First-principles data

According to PET-OMAD-S (machine-learned potential), ordered AgAl0.5Ga0.5S2 in #82 has a formation energy of -0.64 eV/atom.